First-principles data

| Formula | Symmetry | System | Functional | Remark | Hole mass (harmonic mean over directions) [m_e] |
|---|---|---|---|---|---|
| NaNCO | R3m | - | LDA | - | 2.101 |
| YScGa₂N₄ | P4mm | at the lattice parameters of YScIn₂N₄ | LDA | - | 0.292 |
| Sr₃CaZn₂N₄ | Amm2 | - | LDA | doubtful | 0.750 |
| YGaN₂ | P3m1 | (0001)-plane biaxial strain: -3% | GLLB-SC | - | 2.123 |